Formula  Symmetry  System  Method  Remark  Isotropic ²⁹Si hyperfine coupling a [MHz]  Axial ²⁹Si hyperfine coupling b (A∥ = a + 2b) [MHz]
diamond cubic Si  -  pair made of a Se substitutional and a Pt substitutional (SeSi–PtSi), charge 0, spin 1, about C3v symmetry, nucleus: Si with 4 Si at 2.36 Å, 3.81 Å from the atom with the most spin, mean of 6 alike  PBEsol on HSE06 geometries  the ground state is unsure; a mean over unlike nuclei or directions; not a gapped ground state in this method; sensitive to the k-mesh; rough, as it's sensitive to the k-mesh; the isotropic part lacks core polarization  -8.14  -0.76
4H-SiC  P63mc  Sc on Si's site next to interstitial O, 4H polytype, charge 0, spin 1/2, on the quasi-cubic site of Si, about Cs symmetry, nucleus: Si with 4 C at 1.83 to 1.88 Å, 1.83 Å from the atom with the most spin, mean of 2 alike  PBEsol on HSE06 geometries  the isotropic part lacks core polarization  18.7  -0.58